Computed values

Formula; Case; Method; Remark; Quadrupole coupling C_Q of ⁶⁷Zn [MHz]
non-crystalline InGaZnO4 formed by cooling at 3 kelvin per picosecond; "Zn atom (bonded to 4 O; 2.65 Å from the defect) at interstitial H (charge +1; as a hydroxyl; nearest metals Ga at 2.4 Å, In at 2.6 Å, Zn at 2.7 Å, Zn at 2.7 Å and Ga at 2.9 Å)"; HSE06 on r²SCAN geometries; "such values missed their lab check; a learned potential made the glass"; -15.3